Simulation summary

r2SCAN molecular dynamics gives the recoil ejection of Cl from the surface of Cl-modified H-Si(111) (originally one H on each top Si, 7.8 Cl/nm² in place of H) (4.972 eV Cl recoil perpendicular to and away from the surface, outermost site, 1 Cl–Si surface bond, cell area 1.15 nm², 0 K, one run) a Cl kinetic energy perpendicular to the surface at 10.26 fs of 3.93 eV, a Cl kinetic energy perpendicular to the surface at 23.04 fs of 2.52 eV, a Cl kinetic energy perpendicular to the surface at 39.4 fs of 1.42 eV, a Cl kinetic energy perpendicular to the surface at 57.49 fs of 0.82 eV and a Cl kinetic energy perpendicular to the surface at 85.31 fs of 0.53 eV.